r2SCAN+rVV10 gives Se0.46Ge0.4In0.14 glass (remark: a learned potential made the glass) a density of 5.19 g/cm³.

r2SCAN+rVV10 predicts that Ti0.66Hf0.19Y0.15O1.93 glass (remark: a learned potential made the glass) has a density of 5.34 g/cm³.

r2SCAN+rVV10 gives Si0.84P0.11B0.05Ox glass (remark: a learned potential made the glass) a density of 2.205 g/cm³, a Young's modulus of 57.755 GPa, a mean coordination of the cations of 3.960, a mean bond length of 1.603 Å and a formation energy of -2.849 eV/atom.

r2SCAN+rVV10 predicts that amorphous Si63Zn37 oxide (remark: a learned potential made the glass) has a density of 3.128 g/cm³, a Young's modulus of 65.381 GPa, a mean coordination of the cations of 4.018, a mean bond length of 1.755 Å and a formation energy of -2.562 eV/atom.